Computed values

| Formula | Space group | System | Functional | Remark | Formation energy [eV] |
|---|---|---|---|---|---|
| Ge5Si3 | Pm | neutral Si vacancy (site 2 of 3), 32-atom cell, Ge-rich | TM | doubtful: it includes the strain energy of another functional's geometry | 2.8 |
| NbFrOBr₄ | C2 | neutral Fr vacancy (V_Fr), 35-atom cell, from the pure elements | DFT-r2SCAN | - | 4.7 |
| ordered In₀.₅Al₀.₅Sb | R3m | neutral antisite In on the Al sublattice (In_Al) (site 1 of 2), 32-atom cell, from the pure elements | DFT-r2SCAN | - | 0.0 |
| Re₇U₄Si₆ | Im3̄m | neutral Si interstitial (Siᵢ), 34-atom cell, from the pure elements | BEEF-vdW | doubtful: it includes the strain energy of another functional's geometry | 3.3 |